Calculated properties

Task: estimate the PET-MAD-S 1.6 (machine-learned potential) result for Al4GeSb2Se (I-42m) (at the lattice parameters of Ga4GeSb2Se).
Answer: C44 40.11 GPa, Poisson's ratio νH in the Hill approximation 0.268, longitudinal sound velocity vl (polycrystalline) 4.956 km/s, polycrystalline transverse sound velocity 2.790 km/s and ΘD (elastic) 310.4 K

Q: What does PET-OMAD-S (machine-learned potential) give for AlIn5P4Sb2 (P3m1)?
A: The C44 is 20.50 GPa, the Poisson's ratio νH in the Hill approximation is 0.315, the HV (empirical estimate) is 3.575 GPa, the longitudinal sound velocity vl (polycrystalline) is 4.226 km/s, the polycrystalline transverse sound velocity is 2.195 km/s and the ΘD (elastic) is 243.0 K.

Task: estimate the SevenNet-0 (machine-learned potential) result for CeCuPb (P63/mmc).
Answer: C44 22.73 GPa, Poisson's ratio νH in the Hill approximation 0.359, longitudinal sound velocity vl (polycrystalline) 2.811 km/s, polycrystalline transverse sound velocity 1.318 km/s and ΘD (elastic) 152.3 K

Task: estimate the MACE-MPA-0 (machine-learned potential) result for MgSe2Zn (I-42d).
Answer: C44 30.58 GPa, Poisson's ratio νH in the Hill approximation 0.320, longitudinal sound velocity vl (polycrystalline) 4.390 km/s, polycrystalline transverse sound velocity 2.261 km/s and ΘD (elastic) 256.3 K

Q: What does MACE-MPA-0 (machine-learned potential) give for FeGa2 (P4/mmm) (remark: not the ground state)?
A: The C44 is 66.13 GPa, the Poisson's ratio νH in the Hill approximation is 0.258, the longitudinal sound velocity vl (polycrystalline) is 5.374 km/s, the polycrystalline transverse sound velocity is 3.071 km/s and the ΘD (elastic) is 408.8 K.

Task: estimate the MACE-MPA-0 (machine-learned potential) result for Mn6N2SnZn (P4/mmm).
Answer: C44 64.17 GPa, Poisson's ratio νH in the Hill approximation 0.237, longitudinal sound velocity vl (polycrystalline) 4.865 km/s, polycrystalline transverse sound velocity 2.856 km/s and ΘD (elastic) 414.3 K

Task: estimate the MACE-MPA-0 (machine-learned potential) result for HfPdSc2 (P4/mmm).
Answer: C44 46.46 GPa, Poisson's ratio νH in the Hill approximation 0.328, longitudinal sound velocity vl (polycrystalline) 4.210 km/s, polycrystalline transverse sound velocity 2.132 km/s and ΘD (elastic) 260.3 K

Task: estimate the SevenNet-0 (machine-learned potential) result for Nb6AlGa (P-4m2).
Answer: C44 41.25 GPa, Poisson's ratio νH in the Hill approximation 0.370, longitudinal sound velocity vl (polycrystalline) 5.420 km/s, polycrystalline transverse sound velocity 2.465 km/s and ΘD (elastic) 318.0 K

Task: estimate the PET-OMAD-S (machine-learned potential) result for Cd2SbZr (I-4m2) (at the lattice parameters of ZrZn2Sb).
Answer: C44 81.39 GPa and Poisson's ratio νH in the Hill approximation 0.319

Task: estimate the MACE-MPA-0 (machine-learned potential) result for Ba3Ni2O6 (I4/mmm).
Answer: C44 42.59 GPa, Poisson's ratio νH in the Hill approximation 0.287, longitudinal sound velocity vl (polycrystalline) 4.916 km/s, polycrystalline transverse sound velocity 2.685 km/s and ΘD (elastic) 354.3 K

Task: estimate the SevenNet-l3i5 (machine-learned potential) result for VRu7 (P-6m2).
Answer: C44 64.92 GPa, Poisson's ratio νH in the Hill approximation 0.382, longitudinal sound velocity vl (polycrystalline) 6.093 km/s, polycrystalline transverse sound velocity 2.659 km/s and ΘD (elastic) 372.0 K

Task: estimate the SevenNet-l3i5 (machine-learned potential) result for La2O6SrTa (R-3).
Answer: C44 24.21 GPa, Poisson's ratio νH in the Hill approximation 0.328, longitudinal sound velocity vl (polycrystalline) 4.262 km/s, polycrystalline transverse sound velocity 2.159 km/s and ΘD (elastic) 285.7 K

Task: estimate the MACE-MPA-0 (machine-learned potential) result for Sc3As2Bi (P63/mmc).
Answer: C44 62.61 GPa, Poisson's ratio νH in the Hill approximation 0.250, longitudinal sound velocity vl (polycrystalline) 4.761 km/s, polycrystalline transverse sound velocity 2.749 km/s and ΘD (elastic) 321.4 K

Task: estimate the PET-OMat-S (machine-learned potential) result for ZrTiMoCo (P4mm).
Answer: C44 30.90 GPa, Poisson's ratio νH in the Hill approximation 0.374, longitudinal sound velocity vl (polycrystalline) 5.245 km/s, polycrystalline transverse sound velocity 2.354 km/s and ΘD (elastic) 314.0 K

Q: What does MACE-MPA-0 (machine-learned potential) give for As4BeCdGe2 (I-4)?
A: The C44 is 32.03 GPa, the Poisson's ratio νH in the Hill approximation is 0.322, the longitudinal sound velocity vl (polycrystalline) is 4.393 km/s, the polycrystalline transverse sound velocity is 2.252 km/s and the ΘD (elastic) is 263.1 K.

Task: estimate the SevenNet-l3i5 (machine-learned potential) result for CrN4Nb3 (R-3m).
Answer: C44 91.64 GPa, Poisson's ratio νH in the Hill approximation 0.443, longitudinal sound velocity vl (polycrystalline) 6.487 km/s, polycrystalline transverse sound velocity 2.080 km/s and ΘD (elastic) 323.5 K

Q: What does DFT-PBEsol give for Ag3S4TlZr (P-43m)?
A: The C44 is 1.93 GPa, the Poisson's ratio νH in the Hill approximation is 0.431, the longitudinal sound velocity vl (polycrystalline) is 3.067 km/s, the polycrystalline transverse sound velocity is 1.069 km/s and the ΘD (elastic) is 122.1 K.

Q: What does PET-OMat-S (machine-learned potential) give for Co4FePd (P3m1)?
A: The C44 is 66.05 GPa, the Poisson's ratio νH in the Hill approximation is 0.255, the longitudinal sound velocity vl (polycrystalline) is 5.087 km/s, the polycrystalline transverse sound velocity is 2.916 km/s and the ΘD (elastic) is 424.8 K.

Q: What does SevenNet-l3i5 (machine-learned potential) give for Cd2S3TeZn2 (R3m)?
A: The C44 is 12.34 GPa, the Poisson's ratio νH in the Hill approximation is 0.369, the longitudinal sound velocity vl (polycrystalline) is 3.881 km/s, the polycrystalline transverse sound velocity is 1.768 km/s and the ΘD (elastic) is 202.3 K.

Task: estimate the Stillinger-Weber (force field) result for CdHgS3Zn (P3m1).
Answer: C44 29.32 GPa, Poisson's ratio νH in the Hill approximation 0.311, longitudinal sound velocity vl (polycrystalline) 4.650 km/s, polycrystalline transverse sound velocity 2.437 km/s and ΘD (elastic) 284.9 K

Task: estimate the SevenNet-l3i5 (machine-learned potential) result for CdMgRh8Sn2Zn4 (I4/mmm) (at the lattice parameters of MgCdRh8Zn4Ge2).
Answer: C44 83.29 GPa, Poisson's ratio νH in the Hill approximation 0.402, longitudinal sound velocity vl (polycrystalline) 5.186 km/s, polycrystalline transverse sound velocity 2.101 km/s and ΘD (elastic) 291.5 K

Q: What does DFT-r2SCAN give for SrOs2O6 (P63/mcm)?
A: The C44 is 29.01 GPa, the Poisson's ratio νH in the Hill approximation is 0.360, the longitudinal sound velocity vl (polycrystalline) is 4.469 km/s, the polycrystalline transverse sound velocity is 2.089 km/s and the ΘD (elastic) is 289.6 K.

Task: estimate the MACE-MPA-0 (machine-learned potential) result for BiHfLaO6 (P312).
Answer: C44 51.04 GPa, Poisson's ratio νH in the Hill approximation 0.330, longitudinal sound velocity vl (polycrystalline) 4.923 km/s, polycrystalline transverse sound velocity 2.482 km/s and ΘD (elastic) 332.8 K

Task: estimate the SevenNet-0 (machine-learned potential) result for Ga5MgNi (P4/mmm).
Answer: C44 4.97 GPa and Poisson's ratio νH in the Hill approximation 0.428

Q: What does MACE-MPA-0 (machine-learned potential) give for CuIn2SbSe2 (I-4m2)?
A: The C44 is 25.70 GPa, the Poisson's ratio νH in the Hill approximation is 0.330, the longitudinal sound velocity vl (polycrystalline) is 3.562 km/s, the polycrystalline transverse sound velocity is 1.793 km/s and the ΘD (elastic) is 195.1 K.

Task: estimate the PET-OMat-S (machine-learned potential) result for NbNi2Si3 (R3m).
Answer: C44 63.78 GPa, Poisson's ratio νH in the Hill approximation 0.318, longitudinal sound velocity vl (polycrystalline) 6.548 km/s, polycrystalline transverse sound velocity 3.384 km/s and ΘD (elastic) 464.1 K

Q: What does SevenNet-l3i5 (machine-learned potential) give for Hf3TiFe4 (P4/mmm)?
A: The C44 is 28.49 GPa, the Poisson's ratio νH in the Hill approximation is 0.397, the longitudinal sound velocity vl (polycrystalline) is 4.583 km/s, the polycrystalline transverse sound velocity is 1.895 km/s and the ΘD (elastic) is 260.0 K.

Q: What does MACE-MPA-0+D3(BJ) (machine-learned potential) give for As2Se5Sn2 (P-3m1)?
A: The C44 is 26.19 GPa and the Poisson's ratio νH in the Hill approximation is 0.291.

Q: What does PET-OMat-S (machine-learned potential) give for GeInMn2 (P4/mmm)?
A: The C44 is 32.34 GPa, the Poisson's ratio νH in the Hill approximation is 0.392, the longitudinal sound velocity vl (polycrystalline) is 3.565 km/s, the polycrystalline transverse sound velocity is 1.502 km/s and the ΘD (elastic) is 204.1 K.

Task: estimate the SevenNet-l3i5 (machine-learned potential) result for EuGe2NiSn (I4mm).
Answer: C44 14.64 GPa, Poisson's ratio νH in the Hill approximation 0.386, longitudinal sound velocity vl (polycrystalline) 3.614 km/s, polycrystalline transverse sound velocity 1.559 km/s and ΘD (elastic) 191.0 K

Task: estimate the DFT-PBEsol result for BiGaHK (P3m1).
Answer: C44 12.15 GPa, Poisson's ratio νH in the Hill approximation 0.236, longitudinal sound velocity vl (polycrystalline) 2.879 km/s, polycrystalline transverse sound velocity 1.691 km/s and ΘD (elastic) 189.9 K

Task: estimate the PET-OMat-S (machine-learned potential) result for CHfTi2 (P6_3/mmc).
Answer: C44 31.83 GPa, Poisson's ratio νH in the Hill approximation 0.319, longitudinal sound velocity vl (polycrystalline) 4.944 km/s, polycrystalline transverse sound velocity 2.550 km/s and ΘD (elastic) 341.5 K